We ran SG4 on the (001) InTi8 surface (No. 139) (7.8 Å thick film) and found that its work function is 3.81 eV.

When the (100) SnIr2Sr2 surface (No. 15) (9.9 Å thick film) is calculated with MS0, the work function is 2.99 eV.

When the (110) InNi8 surface (No. 139) (10.7 Å thick film) is calculated with PBEsol, the work function is 4.94 eV.

We ran r2SCAN+SOC on the (001) surface of Ca4PdIn (C2/c) (8.4 Å film) and found that its work function is 2.87 eV.

We ran HISS on the (0001) hexagonal Pt3U surface (7.4 Å thick film) (remark: doubtful) and found that its work function is 4.52 eV.

We ran PBEsol on a (11-20)-oriented surface of Ba2N (dibarium nitride) (No. 166) (5.9 Å thick film) and found that its work function is 2.13 eV.

When the (100) PtCo3 surface (No. 139) (9.0 Å thick film) is calculated with r²SCAN, the work function is 4.64 eV.

When Al substituting for Pt in a sheet of HfSnPtS6 (1 in 4) is calculated with LDA, the work function is 6.80 eV.

When a sheet of UNI (P4/nmm) (2 layers) is calculated with MS1 (remark: doubtful), the work function is 4.40 eV.

When the (101) RuMo4Nb5 surface (No. 123) (12.5 Å thick film) is calculated with PBEsol, the work function is 3.70 eV.

When the (100) surface of FePt (C2/m) (17.3 Å film) is calculated with rev-vdW-DF2, the work function is 5.32 eV.

When the (110) WNbGe4 surface (No. 12) (12.4 Å thick film) is calculated with SCAN, the work function is 4.91 eV.

We ran BEEF-vdW on the (110) FeCaBa2O6 surface (No. 225) (11.5 Å thick film) and found that its work function is 5.21 eV.

We ran r²SCAN on the (0001) surface of Fe7Co2 (P-3m1) (14.6 Å film) and found that its work function is 3.65 eV.

We ran HSE12s on the (001) Al3Ru6Nb2Ti surface (No. 71) (12.9 Å thick film) and found that its work function is 4.51 eV.

We ran N12 on an arsenic dopant on a sulfur site (next to 3 Ti) in a sheet of Sn2Ti2ZrS10 (1 of 30 replaced) (remark: doubtful) and found that its work function is 5.91 eV.

We ran LDA on the (110) Ru2BaO8 surface (No. 12) (14.1 Å thick film) and found that its work function is 5.68 eV.

We ran r²SCAN on a (110) thin film of Al3Sc2La (approximately 12 Å thick, indexed in the ordered unit cell, with Ga on the outermost Al sites) and found that its work function is 3.32 eV.

We ran SG4 on the (010) ZrAuInTe3 surface (No. 63) (7.5 Å thick film) and found that its work function is 3.94 eV.

When the (010) surface of Ba3LaO4 (C2/m) (3.8 Å film) is calculated with BEEF-vdW, the work function is 2.38 eV.

When the (001) surface of RhSb (Pnma) (12.6 Å film) is calculated with r²SCAN, the work function is 4.68 eV.

We ran rev-vdW-DF2 on the (110) SnPd2Pt2 surface (No. 12) (10.2 Å thick film) and found that its work function is 5.15 eV.

We ran HSE06 on a (11-20) thin film of Bi2AuAs (approximately 10 Å thick, indexed in the ordered unit cell, with Cu on the outermost Au sites) and found that its work function is 4.33 eV.

When the (100) surface of Mg6AuZn (I4/mmm) (4.6 Å film) is calculated with r²SCAN, the work function is 3.96 eV.

When the (101) surface of PdFeOTe (P4/nmm) (10.5 Å film) is calculated with BEEF-vdW (remark: doubtful: the cells may differ in a second way, such as a distortion that only some of them made, so their differences needn't come from the stated change), the work function is 4.93 eV.

When the (100) MoV8 surface (No. 139) (13.4 Å thick film) is calculated with PBEsol, the work function is 3.86 eV.

We ran HSE06 on the (110) Al5Ni surface (No. 123) (5.9 Å thick film) and found that its work function is 4.51 eV.

We ran r2SCAN+rVV10 on the (001) Ni4CaGe6 surface (No. 121) (4.4 Å thick film) and found that its work function is 4.57 eV.

We ran r²SCAN on the (100) Al3Ga2Mg2 surface (No. 12) (9.4 Å thick film) and found that its work function is 4.08 eV.

We ran r²SCAN on the (100) surface of Pt2ZnGa2 (P4/mbm) (10.4 Å film) and found that its work function is 4.89 eV.

When the (001) Sn3Nb2 surface (No. 64) (7.1 Å thick film) is calculated with HISS, the work function is 4.29 eV.

We ran PBEsol on the (10-10) Al6Zn2Ni surface (No. 189) (6.0 Å thick film) and found that its work function is 4.52 eV.